Within HSE06, tetragonal WMoZr$_8$Ge$_6$ (space group I-42m, #121) is found to have a ΔH$_f$ of -0.77 eV atom⁻¹.